Simulation summary

formula	case	functional	remark	result
one Cd atom on free-standing monolayer h-BN with a single N vacancy	where it lands from above	r2SCAN+rVV10	this method missed its lab check	vertical displacement from the sheet midplane, upward positive 2.73 Å
one Ni atom on free-standing monolayer 1T-TiS2 with one S vacancy in the upper face	at the transition state for passing through	r2SCAN+rVV10	-	vertical displacement from the sheet midplane, upward positive -0.08 Å; QTAIM charge of Ni 0.22 e; local magnetic moment on the Ni atom from Hirshfeld partitioning 0.01 Bohr magnetons; total magnetic moment 2 Bohr magnetons; shortest Ni–S distance d_min 2.14 Å; shortest Ni–Ti distance d_min 2.45 Å
one Nb atom on a substrate-free 1H-TaS2 single layer with an isolated S vacancy in the upper atomic plane of S	at the saddle point for penetration through the sheet	rev-vdW-DF2	-	vertical displacement from the sheet midplane, upward positive 0.47 Å; QTAIM charge of Nb 0.92 e; local magnetic moment on the Nb atom from Hirshfeld partitioning 0.00 Bohr magnetons; total magnetic moment 0 Bohr magnetons; shortest Nb–S distance d_min 2.39 Å; shortest Nb–Ta distance d_min 2.67 Å
one Al atom on suspended single-layer h-BN with a 21.8° tilt GB made of 5-7 rings, B-B bonded	at the saddle point for penetration through the sheet	r2SCAN+rVV10	-	vertical displacement from the sheet midplane, upward positive 0.21 Å; QTAIM charge of Al 2.29 e; local magnetic moment on the Al atom from Hirshfeld partitioning 0.17 Bohr magnetons; total magnetic moment 1 Bohr magnetons; shortest Al–N distance d_min 1.75 Å; shortest Al–B distance d_min 1.94 Å
one Cs atom on free-standing monolayer 1H-WSe2 with one Se vacancy in the upper face	where it lands from below	r2SCAN+rVV10	this method missed its lab check	vertical displacement from the sheet midplane, upward positive -4.59 Å
one Co atom on free-standing monolayer 1T-HfS2 with one S vacancy in the upper face	at the transition state for passing through	r2SCAN+rVV10	-	vertical displacement from the sheet midplane, upward positive 0.33 Å; QTAIM charge of Co -0.42 e; local magnetic moment on the Co atom from Hirshfeld partitioning 1.09 Bohr magnetons; total magnetic moment 1 Bohr magnetons; shortest Co–Hf distance d_min 2.37 Å; energy cost of deforming the sheet 0.58 eV
single In atom on free-standing monolayer 1H-MoS2 with a V_MoS3 vacancy complex (one Mo and three neighbouring S, cut from the upper face)	adsorption site on approach from below	r2SCAN+rVV10	this method missed its lab check	vertical displacement from the sheet midplane, upward positive -2.97 Å
one Cu atom on a substrate-free 1H-NbS2 single layer with an isolated S vacancy in the upper atomic plane of S	adsorption site on approach from below	rev-vdW-DF2	the same calculation in r2SCAN+rVV10 missed its lab check	vertical displacement from the sheet midplane, upward positive -2.06 Å
one Mg atom on suspended single-layer h-BN with a 21.8° tilt GB made of 5-7 rings, B-B bonded	adsorption site on approach from below	r2SCAN+rVV10	this method missed its lab check	vertical displacement from the sheet midplane, upward positive -3.44 Å
one Ir atom on unsupported monolayer hexagonal BN containing a Stone-Wales defect	at its most stable site	r2SCAN+rVV10	the atom heals the defect	vertical displacement from the sheet midplane, upward positive 2.04 Å; QTAIM charge of Ir -0.05 e; local magnetic moment on the Ir atom from Hirshfeld partitioning 0.98 Bohr magnetons; total magnetic moment 1 Bohr magnetons; shortest Ir–N distance d_min 2.03 Å
one Bi atom on a substrate-free 1H-MoS2 single layer with an isolated S vacancy in the upper atomic plane of S	at the saddle point for penetration through the sheet	r2SCAN+rVV10	-	vertical displacement from the sheet midplane, upward positive -1.20 Å; QTAIM charge of Bi 0.51 e; local magnetic moment on the Bi atom from Hirshfeld partitioning 0.13 Bohr magnetons; total magnetic moment 1 Bohr magnetons; shortest Bi–S distance d_min 2.42 Å; shortest Bi–Mo distance d_min 2.68 Å
single Zn atom on free-standing monolayer 1H-WS2 with a V_WS3 vacancy complex (one W and three neighbouring S, cut from the upper face)	where the adatom comes to rest after approaching the upper face	r2SCAN+rVV10	this method missed its lab check	vertical displacement from the sheet midplane, upward positive 0.14 Å